First-principles data

According to r2SCAN, Na2GaSb [Fm-3m] has a modulus of elasticity in shear of 23 GPa and a Young's modulus of elasticity of 54 GPa.
At the r2SCAN level, CuCr3V2S8 [Cm] shows an atomic volume of 17.0 A^3/atom.